Calculated properties

Calculations on a Ti interstitial (Ti_i) in α-Ge (at the measured lattice, charge +2, spin 1, about C3v symmetry, nucleus: Ge with 4 Ge at 2.45 to 2.57 Å and 1 Ti at 2.83 Å, 2.83 Å from the atom with the most spin, mean of 3 alike) with PBEsol on HSE06 geometries (remark: the isotropic part lacks core polarization) yield an isotropic ⁷³Ge hyperfine constant of 1.05 MHz and an anisotropic ⁷³Ge hyperfine coupling constant b (A∥ = a + 2b) of -0.75 MHz. Calculations on a Ga–Al defect pair (GaGe–AlGe) in rutile GeO2 (charge -1, spin 1/2, about Cs symmetry, nucleus: Ge with 6 O at 1.83 to 1.95 Å, 1.95 Å from the atom with the most spin) with HSE06 hybrid DFT (remark: the isotropic part lacks core polarization) yield an isotropic ⁷³Ge hyperfine constant of 8.49 MHz and an anisotropic ⁷³Ge hyperfine coupling constant b (A∥ = a + 2b) of 0.30 MHz.